Simulation summary

r2SCAN on r2SCAN+rVV10 geometries predicts that a Si atom (in Cl4Si2; bonded to Cl and Si, and to O of the surface) of the adsorbed product of the step O-Si(SiCl3)Cl2* + H → O-Si(SiCl3)Cl* + HCl (earlier: Si2Cl6 binds at O-H and loses Cl as HCl; SiCl3 = trichlorosilyl) on silanol-terminated SiO2 (α-cristobalite, (101) face) with 4.9 single ≡Si–OH sites per nm² (coverage 0.61 × 10¹⁴ cm⁻²) (remark: the product may have lower forms) has a Bader charge on Si in the ground state of 1.69 e, a final-state Bader charge of Si, including the core-hole charge of 1.24 e, a ground-state local spin moment of Si of 0.27 μB, a local spin magnetic moment on Si in the core-hole state of 0.31 μB and a Bader electron gain ΔN of the adsorbate in response to core ionization (overestimates the transferred charge) of 0.25.
r2SCAN meta-GGA gives F on O's site next to interstitial F in InGaZnO4 in P2/m (Ga and Zn ordered in rows, charge 0, on the O site with 2 Ga at 1.89 to 1.90 Å and 2 Zn at 1.99 to 2.34 Å) (remark: such values missed their lab check) an initial-state ΔBE(O 1s) vs. defect-free crystal (single atom at r = 2.4 Å from defect center) of 0.07 eV, an initial-state ΔBE(O 1s) vs. defect-free crystal (single atom at r = 2.5 Å from defect center) of 0.03 eV, an initial-state ΔEB(O 1s), defective minus perfect crystal, for a single atom 2.9 Å from the defect centre (lower signed value of 2 site types there) of -0.47 eV, an initial-state chemical shift of the oxygen 1s binding energy, referenced to the perfect lattice, for the atom with the higher value of 2 distinct kinds lying 2.9 Å from the centre of the defect of 0.14 eV, an initial-state ΔBE(O 1s) vs. defect-free crystal (single atom at r = 3.1 Å from defect center) of -0.06 eV and an initial-state ΔBE(O 1s) vs. defect-free crystal (single atom at r = 3.2 Å from defect center) of 0.19 eV.
rev-vdW-DF2 gives Ti5Si3(0001) slab, Si/Ti-terminated, with adsorbed atomic F (remark: this method missed its lab check on binding energies; the program warned about an electronic state) a harmonic free energy of adsorption at 10 Pa and 200 °C of -5.45 eV, a harmonic free energy of adsorption at 10 Pa and 300 °C of -5.23 eV and a harmonic free energy of adsorption at 10 Pa and 400 °C of -5.01 eV.
optB88-vdW//rev-vdW-DF2 gives the elementary step CH3N(C)CH2* + O* → CH3N(C)CH* + OH* on Ni(111) (remark: the same calculation in rev-vdW-DF2 missed its lab check) an activation barrier with respect to the separately adsorbed reactants of 1.42 eV.
r2SCAN-D4//ωB97X-D3(BJ) gives gaseous HNSi (name: iminosilylene) an adiabatic ionisation potential (AIP) of 10.15 eV.
r2SCAN+rVV10//rev-vdW-DF2 gives H2(ads) on Cu(111) (remark: the same calculation in rev-vdW-DF2 missed its lab check) a surface binding energy of the adsorbate, Eb (negative if bound) of -0.05 eV.
RPBE-D3//r2SCAN+rVV10 gives EtCOOH adsorbed on fluorinated monoclinic HfO2(-111), with 18.3 F per nm² (molecularly adsorbed at 0.76 per nm²) (remark: not checked against measurements; the surface is metastable, as it has a lower form; a bond of the surface opens) an adsorption energy, negative when adsorption is favourable of -0.97 eV.
ωB97M-V//ωB97X-D3(BJ) gives the gas-phase dissociative electron attachment e⁻ + ReS3 → ReS2⁻ + S (remark: not checked against measurements; unsure, as CCSD(T) disagrees) a thermochemical threshold Eth(0 K) of 1.97 eV.
PBE0-D3(BJ)//ωB97X-D3(BJ) predicts that the gas-phase dissociative ionization e⁻ + RhCp(CO)(py) → RhCp(py)⁺ (rearranged) + CO + 2 e⁻ (py: pyridine) (remark: not checked against measurements) has a thermochemical threshold Eth(0 K) of 7.75 eV.
r2SCAN-D4/SMD//B3LYP-D4 gives aqueous Si-O scission with HF2⁻ as the etching species (Si(OH)F2-OSi(OH)3 cluster for SiO2) (3 additional explicit water molecules, 1 M etchant, associative mechanism) (remark: this method missed its lab check; in ωB97M-V/SMD it lies below a neighboring minimum, so is no barrier from that side) a Gibbs energy ΔG of transition state 3 (hydrogen transfer step) with respect to infinitely separated reactants at 25 °C of -16.7 kJ/mol and a ΔG(TS4) vs. separated reactants (Si–O cleavage, 25 °C) of -13.5 kJ/mol.
rev-vdW-DF2 predicts that the reaction W(cyclo[CCHCHCHCH])(Cp)* → W(Cp)* + cyclo[CCHCHCHCH]* on W(110) (remark: this method missed its lab check) has a forward activation barrier from the adsorbed reactant of 0.95 eV.
r2SCAN on r2SCAN+rVV10 geometries gives a surface O atom (bonded to H and Al, and to Hf of the adsorbate; donating an H bond to O; level with the adsorbate-free surface's top heavy atom; one of 3 alike) beside reacted HfCl4 (split into Cl3Hf (on O) and Cl (with no bond to the surface)) on AlN(0001), with OH on three in four of the top Al atoms and H2O on the rest (coverage 1.00 per nm²) (remark: the slab has an unscreened polarization field; the surface is metastable, as it has a lower form; other products may be lower) a Bader charge on O in the ground state of -1.49 e, a final-state Bader charge of O, including the core-hole charge of -0.90 e and a range of initial-state O 1s core-level shifts among like atoms (max − min) of 0.14 eV.
RPBE on r2SCAN+rVV10 geometries gives K adatom on free-standing graphene with a 21.8° tilt grain boundary of pentagon-heptagon pairs (remark: not checked against measurements) a permeation barrier across the sheet, referenced to the landing site of 13.01 eV.
r2SCAN+rVV10 gives one He atom in amorphous hydrogenated carbon (a-C:H) containing 36 at.% hydrogen (C96H54 model) (single-cell bottleneck, center-to-nearest-atom distance 1.75 Å in the pristine glass, closest approach 1.84 Å between He and H) (remark: not checked against measurements; the glass is a bond-switching model) an activation energy for permeation, from the gas phase to the top of the easiest path through the glass of 0.24 eV, an activation energy for diffusion, from the most stable site to the top of the easiest path through the glass of 0.28 eV and a ΔE_ZPE for the barrier to permeation of 0.04 eV.
HSE06 on r2SCAN geometries gives an ordered alloy with carbon at a site fraction x = 1/8 on the silicon sublattice of Si in Fd-3m (neutral Si7C supercell, space group P-43m, (111)[11-2] shear, all other stress components relaxed) (remark: on a coarse k-mesh that may miss the band edges) a bandgap between the highest occupied and lowest unoccupied states at the maximum of the r2SCAN stress–strain curve (zero if the guest species contributes free carriers) of 0.00 eV.
DD-r2SCAN + one-dimensional multiphonon theory with HSE06 coupling gives a Ta dopant on a Si site in 4H-CSi in P63mc (Si_k site, net magnetic moment 0 μB when the charge is +1 and 1 μB when it is 0) (remark: from an extrapolated curve; other routes probably dominate; depends on where the coupling is taken; such values missed their lab check badly, and real capture can be far faster) a direct multiphonon electron capture cross-section at 300 K, charge state +1 of 3.3e-18 cm².